Within r2SCAN meta-GGA, Sc3Rh2Si4 (Pnma, no. 62) is found to have a number of electrons in occupied 3d states per Sc atom of 1.9, a barycentre of the filled part of the Sc 3d band referenced to the Fermi energy of -2.11 eV, a number of electrons in occupied 4d states per Rh atom of 8.4, a barycentre of the filled part of the Rh 4d band referenced to the Fermi energy of -3.32 eV, a number of electrons in occupied 3p states per Si atom of 3.0 and a barycentre of the filled part of the Si 3p band referenced to the Fermi energy of -3.58 eV.
Within r2SCAN meta-GGA, LaScAgGa (F-43m, no. 216) is found to have a number of electrons in occupied 5d states per La atom of 2.5, a barycentre of the filled part of the La 5d band referenced to the Fermi energy of -2.21 eV, a number of electrons in occupied 4f states per La atom of 0.2, a barycentre of the filled part of the La 4f band referenced to the Fermi energy of -1.53 eV, a number of electrons in occupied 3d states per Sc atom of 1.5 and a barycentre of the filled part of the Sc 3d band referenced to the Fermi energy of -1.52 eV.
Mn3FeIr4 (Pmmm, no. 47) was studied in r2SCAN meta-GGA, where its number of electrons in occupied 3d states per Mn atom equals 5.6, its barycentre of the filled part of the Mn 3d band referenced to the Fermi energy equals -3.21 eV, its number of electrons in occupied 3d states per Fe atom equals 6.5, its barycentre of the filled part of the Fe 3d band referenced to the Fermi energy equals -3.83 eV, its number of electrons in occupied 5d states per Ir atom equals 8.0 and its barycentre of the filled part of the Ir 5d band referenced to the Fermi energy equals -3.44 eV.
Within r2SCAN meta-GGA, La4Rh2Ga (Cc) is found to have a number of electrons in occupied 4s states per Ga atom of 1.2, a barycentre of the filled part of the Ga 4s band referenced to the Fermi energy of -6.06 eV, a number of electrons in occupied 4p states per Ga atom of 2.1 and a barycentre of the filled part of the Ga 4p band referenced to the Fermi energy of -1.44 eV.